First-principles data

Calculations on the etch step (*Si)2SiF2 + HCl(g) → (*Si)SiClF2 + *SiH (HCl breaking the Si-Si back bond; once the site has reacted with 1 HF) on Si(111), with one H on each top Si atom (1.15 nm² cell) with transition-state theory on RPBE//r2SCAN+rVV10 (remark: r2SCAN+rVV10 missed its lab check on barriers) yield a log10 of the gas-surface reaction rate per open site in s⁻¹ at 1 Torr and 25 °C, gas phase as the initial state of -26.1, a log10 of the gas-surface reaction rate per open site in s⁻¹ at 1 Torr and 250 °C, gas phase as the initial state of -13.7 and a log10 of the gas-surface reaction rate per open site in s⁻¹ at 1 Torr and 600 °C, gas phase as the initial state of -7.1.
With transition-state theory on rev-vdW-DF2//r2SCAN+rVV10, we obtain for the etch step (*O)2(*S)SiF + H2O(g) → (*O)2SiF(OH) + *SH (H2O breaking the Si-S back bond; S in place of one of the site's O neighbours) on α-cristobalite SiO2(101) at a single-silanol coverage of 4.9 groups/nm² (1.63 nm² supercell) (remark: r2SCAN+rVV10 missed its lab check on barriers) a log10 of the elementary-step rate per free surface site in s⁻¹ from the gas at p = 1 Torr and T = 25 °C of -14.3, a log10 of the elementary-step rate per free surface site in s⁻¹ from the gas at p = 1 Torr and T = 250 °C of -7.4, a log10 of the elementary-step rate per free surface site in s⁻¹ from the gas at p = 1 Torr and T = 600 °C of -3.5, a log₁₀[k(25 °C)/s⁻¹] for reaction from the adsorbed complex of -12.4, a log₁₀[k(250 °C)/s⁻¹] for reaction from the adsorbed complex of -1.8 and a log₁₀[k(600 °C)/s⁻¹] for reaction from the adsorbed complex of 3.8.
With transition-state theory on r2SCAN+rVV10, we obtain for the etch step (*Ge)2Si(OH)2 + H2O(g) → (*Ge)Si(OH)3 + *GeH (H2O breaking the Si-Ge back bond; once the site has reacted with 1 H2O) on (100)-oriented Si0.5Ge0.5 with a 2×1 surface whose dimer atoms each carry one H (attack on the 2.38 Å bond of the Si with pre-reaction bonds to O (1.64, 1.65 Å) and Ge (2.38, 2.39 Å), in a cell of 1.22 nm²) (remark: this method missed its lab check on barriers; one random arrangement of the alloy) a log10 of the elementary-step rate per free surface site in s⁻¹ from the gas at p = 1 Torr and T = 25 °C of -9.3, a log10 of the elementary-step rate per free surface site in s⁻¹ from the gas at p = 1 Torr and T = 250 °C of -4.6, a log10 of the elementary-step rate per free surface site in s⁻¹ from the gas at p = 1 Torr and T = 600 °C of -2.0, a log₁₀[k(25 °C)/s⁻¹] for reaction from the adsorbed complex of -6.4, a log₁₀[k(250 °C)/s⁻¹] for reaction from the adsorbed complex of 1.4 and a log₁₀[k(600 °C)/s⁻¹] for reaction from the adsorbed complex of 5.6.